First-principles data

Ba2La14Al4O5Te2 (I4/mmm) was studied in r2SCAN+rVV10, where its energy of formation equals -1.60 eV per atom.
Sc2Ni2In (P4/mbm) was studied in DFT-r2SCAN, where its energy of formation equals -0.53 eV per atom.
In2Ti4N3 (P-3m1) was studied in DFT-r2SCAN, where its energy of formation equals -1.36 eV per atom.
Within r2SCAN+rVV10, GaAl3Sb4 (R3m) is found to have an energy of formation of -0.23 eV per atom.